- bare Cu(111), reaction HfCp(NMe2)3 → C11H22HfN3* + H* (by C-H scission; HfCp(NMe2)3 = (cyclopentadienyl)tris(dimethylamido)hafnium) at a full inhibitor layer of iodoethane (bound by EtI → C2H5* + I*; 2.7 per nm²), 1.48 nm² cell: rev-vdW-DF2//r2SCAN+rVV10 (remark: not checked against measurements; a product has no bond to the surface, and might desorb; the inhibitors move aside, over an unknown barrier) reaction energy (from the separated reactants to the adsorbed products) 0.08 eV
- bare TiSi2 (001) substrate (C54 phase), surface Ti atom (bonded to 6 Si, and to O of the adsorbate; level with the adsorbate-free surface's top heavy atom) beside adsorbed atomic O, coverage 0.64 per nm²: r2SCAN ΔSCF on r2SCAN+rVV10 geometries (remark: its lab check passed, but had no case like this; the thin slab distorts; the surface is metastable, as it has a lower form; its calibration, in a metal, may not carry over) core-level Ti 2p3/2 binding energy (from the Fermi level, calibrated to one measured line) 454.11 eV
- clean GaN (10-10) facet, reaction GaCl3(g) → GaCl2* + Cl* (dissociative adsorption; GaCl2 goes to the N atom and Cl to the Ga atom) at two bonded surface atoms (bare Ga and bare N), 1.32 nm² cell: ωB97M-V//r2SCAN+rVV10 (remark: not checked against measurements) adsorption energy before reaction (negative if bound) -3.32 eV
- an O vacancy near the interface of amorphous HfO2 on amorphous InGa3Zn2O8, 5.5 Å into the amorphous HfO2 from interface 2, at a site bonded to 4 Hf: TASK (remark: one site in one model; one charge is only metastable; the same calculation in HSE06 missed its lab check) transition level above valence band of amorphous InGa3Zn2O8 (+1/0) 3.13 eV
- gas-phase conversion of Si(CH3)4 to CH3Si(CH3)2SiH3 via silylation by SiH4 with release of CH4: ωB97M-V//ωB97X-D3(BJ) Eckart tunneling factor at the highest transition state (100 °C) 2.3, Eckart tunneling factor at the highest transition state (200 °C) 1.6, Eckart tunneling factor at the highest transition state (300 °C) 1.4, Eckart tunneling factor at the highest transition state (400 °C) 1.3
- a-In-Ga-Zn-O (In:Ga:Zn = 2:1:1) containing an H_i defect, charge -1, with H bonded to Ga at 1.69 Å, Ga at 1.71 Å, and 2.48 Å from the nearest O: r2SCAN meta-GGA (remark: a learned potential made the glass; this method's wavenumbers just missed their lab check) highest harmonic wavenumber of H 1668 cm-1, Bader charge of H -0.47 e
- a-SiO2 with an OH site density of 4.1 sites/nm², reaction O-H* + HfCp(NMe2)3 → O-Hf(C5H5)(NMe2)2* + HNMe2 (HfCp(NMe2)3 = (cyclopentadienyl)tris(dimethylamido)hafnium) at a full inhibitor layer of benzotriazole (bound by benzotriazole + OH* → C6H4N3* + H2O; 2.1 per nm²), less one molecule per cell,, 1.45 nm² cell: optB88-vdW//r2SCAN+rVV10 (remark: not checked against measurements; one patch of a glass that a learned potential made; the reference layer relaxed to a lower form; the slab has a lower form) reaction energy (from the separated reactants to the adsorbed products) -1.89 eV, reaction energy (from the separated reactants to the separated products) -1.55 eV
- reaction Zr(CH3NCH2)* → Zr* + CH3NCH2* on Si-terminated ZrSi2(021) (axes c < a < b): rev-vdW-DF2 (remark: this method puts whole depositions too far uphill) reaction energy (each species adsorbed separately) 0.13 eV
- amorphous InGaZnO4, O atom (of those within 4 Å) whose 1s level changes most at an O vacancy (charge 0): r2SCAN ΔSCF (remark: not checked against measurements; a learned potential made the glass; some sites may ionize in a larger cell; some sites include a lasting rearrangement of the glass) core-level O 1s binding-energy shift (relative to its element's mean in the defect-free film, mean over 64 sites) -0.07 eV, core-level O 1s binding-energy shift (relative to its element's mean in the defect-free film, lowest of 64 sites) -1.21 eV, core-level O 1s binding-energy shift (relative to its element's mean in the defect-free film, highest of 64 sites) 1.06 eV, scatter (1σ) of the core-level O 1s binding-energy shift (over 64 sites) 0.47 eV, core-level O 1s binding-energy shift (relative to its element's mean in the defect-free film, mean over the 3 sites where it's bonded to 2 Ga and 1 Zn) 0.44 eV, core-level O 1s binding-energy shift (relative to its element's mean in the defect-free film, mean over the 6 sites where it's bonded to 1 Ga and 2 Zn) -0.36 eV
- bare Rh(111), surface Rh atom (bonded to 9 Rh, and to O of the adsorbate; 0.1 Å above the adsorbate-free surface's top heavy atom) beside intact adsorbed H2O, coverage 1.01 per nm²: r2SCAN+rVV10 shortest bond length Rh-Rh 2.68 Å, longest bond length Rh-Rh 2.70 Å, bond length Rh-O (to the adsorbate) 2.24 Å
- the aqueous cleavage of the Si-C bond of Si(OH)3-CH=CH2 (a cluster model of a low-k film, as made or after a plasma) by HF, 3 further explicit waters, etchant at 1 mol/L, associative path: LC-ωPBE-D3(BJ)/SMD//B3LYP-D4 (remark: this method missed its lab check) Gibbs energy barrier at 25 °C (largest rise from the reactants or any minimum reached first) 140.7 kJ/mol, log10 of the Eyring rate per bond in s⁻¹ (25 °C, 1 mol/L of etchant) -11.9
- Ge1 Pt1 Y1 in Pnma, r2SCAN structure, axes b < a < c: LAK + Boltzmann transport with a constant mean free path (remark: the same calculation in r2SCAN missed its lab check; so anisotropic that a polycrystal's value can lie far from the mean) apparent carrier density from the size of the mean Hall coefficient at 295 K 2.67 ×10²² cm⁻³, Hall mobility at 295 K per nm of mean free path 1.33 cm²/(V s)